Computed values

According to rev-vdW-DF2, a bilayer of PtSSe (S-Pt-Se from the bottom) on ZrS2 in AbC AbC stacking (sites lettered from the bottom, anions in capitals, strained to a common lattice) (remark: not checked against measurements) has an electrostatic potential step (vacuum above minus below) of 594.7 mV, an interlayer shear mode of rigid layers of 23.7 cm-1 and an interlayer breathing mode of rigid layers of 36.0 cm-1. At the optB86b-vdW level, monolayer ZrSSe on monolayer SnSe2, Se-Zr-S from the bottom, in the stacking halfway between AbC AcB and AbC BaC (registry given bottom first, anions in caps, strained to a shared lattice constant a) (remark: not checked against measurements) shows an electrostatic potential step (vacuum above minus below) of 11.9 mV. According to optB86b-vdW, a bilayer of GaSe-type GaInTe2 (Te-Ga-In-Te from the bottom) in AbbA CbbC stacking (atomic planes listed from the bottom, A/B/C for anions and a/b/c for cations) (remark: not checked against measurements) has an electrostatic potential step (vacuum above minus below) of -208.6 mV, an interlayer shear mode of rigid layers of 13.8 cm-1 and an interlayer breathing mode of rigid layers of 20.0 cm-1. At the rev-vdW-DF2 level, the SnSSe-on-HfSe2 bilayer, AbC BcA stacked, with the SnSSe layer ordered S-Sn-Se upward (registry given bottom first, anions in caps, strained to a shared lattice constant a) (remark: not checked against measurements) shows an electrostatic potential step (vacuum above minus below) of 182.9 mV, an interlayer shear mode of rigid layers of 12.2 cm-1 and an interlayer breathing mode of rigid layers of 28.5 cm-1. According to rev-vdW-DF2, a bilayer of H-MoSeTe (Se-Mo-Te from the bottom) midway between AbA BaB and AbA CbC stacking (atomic planes listed from the bottom, A/B/C for anions and a/b/c for cations) (remark: not checked against measurements) has an electrostatic potential step (vacuum above minus below) of 1269.4 mV. At the optB86b-vdW level, a bilayer of GaSe-type Ga2SSe (S-Ga-Ga-Se from the bottom) on PtSe2 in AbC BccB stacking (registry given bottom first, anions in caps, strained to a shared lattice constant a) (remark: not checked against measurements) shows an electrostatic potential step (vacuum above minus below) of 311.7 mV, an interlayer shear mode of rigid layers of 13.2 cm-1 and an interlayer breathing mode of rigid layers of 26.5 cm-1. At the HSE06-D3(BJ) on r2SCAN+rVV10 geometries level, a ZrSSe (S-Zr-Se from the bottom) on PtSe2 bilayer with both layers on AbC sites (registry given bottom first, anions in caps, strained to a shared lattice constant a) (remark: not checked against measurements) shows an electrostatic potential step (vacuum above minus below) of 23.6 mV. At the HSE06-D3(BJ) on r2SCAN+rVV10 geometries level, a bilayer of α-In2Se3-type Al2Se3 (fourfold side down) in AbBcA BcCaB stacking (sites lettered from the bottom, anions in capitals) (remark: not checked against measurements) shows an electrostatic potential step (vacuum above minus below) of -3881.6 mV.